With LDA, we obtain for AlN in the NaCl (B1) structure containing 4.17% strontium and 4.17% silicon on the metal sites (fully relaxed Al44Sr2Si2N48 supercell, one special quasi-random structure) (remark: not checked against measurements) a lattice constant a of 4.068 Å.
With HSE06 ΔSCF on r²SCAN+rVV10 geometries, we obtain for a Cl atom (in Cl4Ta; bonded to Ta, and to Hf of the surface; Cl-Ta 2.49 Å, Cl-surface Hf 2.59 Å) of the adsorbed product of the step O-H* + TaCl5 → O-TaCl4* + HCl on (-111)-oriented monoclinic HfO2 after surface hydroxylation (2.3 × 10¹⁴ terminal and 2.3 × 10¹⁴ bridging OH groups/cm²) (surface concentration Γ = 0.76 nm⁻²) (remark: not checked against measurements; the product may have lower forms) a core-level Cl 2p3/2 binding-energy shift (relative to Cl bonded to Ta in gaseous TaCl5, a mean over 5 such atoms) of -1.85 eV.
With r²SCAN+rVV10, we obtain for a Zr monomer on bare TaC(100) (remark: this method missed its lab check on metal adatoms) an adsorption energy from the free atom (negative if bound) of -4.426 eV.
Calculations on Sb substituting for Si at the coincidence interface of tetragonal MoSi2(110) with Ti-terminated TiN(111) (substituting on the most open Si site, one solute atom per 0.71 nm², matched at 4:9 surface cells, rotated by 0.1°, TiN strained by 0.9% and 0.6%) with r²SCAN (remark: not checked against measurements; an idealized interface, with no sites tried inside the TiN) yield a segregation energy from a substitutional site in bulk MoSi2 (negative if bound) of -0.50 eV.